Q: What does r2SCAN+SOC give for the (010) surface of ZrPt4Pd in Cmcm (17.8 Å film)?
A: The work function is 4.72 eV.

Q: What does DFT-HSE06 give for a (001)-oriented surface of In3Se2S2 in C2/m, monoclinic (13.3 Å film)?
A: The work function is 4.57 eV.

Q: What does DFT-PBEsol give for a neutral Li interstitial in Ga5AlAs5Sb in Cm (36-atom cell)?
A: The calculated widest gap near the Fermi level is 0.443 eV and the calculated gap between filled and empty levels is 0.000 eV.

Q: What does DFT-r2SCAN give for a (100)-oriented surface of ZrCoGe in P4/nmm, tetragonal (5.7 Å film)?
A: The work function is 3.73 eV.

Task: estimate the HSE12+SOC result for a (100)-oriented surface of MgLaZn2In in I-4m2, tetragonal (4.4 Å film).
Answer: calculated band gap 0.00 eV

Task: estimate the SOGGA result for FeRh2Pt in P4/mmm, tetragonal.
Answer: density of states within about 0.4 eV of the Fermi level 1.004 states/eV per atom, spin polarisation near the Fermi level 5.82 % and largest spin moment on one atom 3.110 μB

Q: What does DFT-PBEsol give for Li substituting for Ga in Ca3Mg2Ga in C2/m (1 in 6)?
A: The substitution energy is 0.87 eV.

Task: estimate the DFT-r2SCAN result for Mn12Ge5 in R32, rhombohedral.
Answer: lattice constant a 7.104 Å and lattice constant c 16.96 Å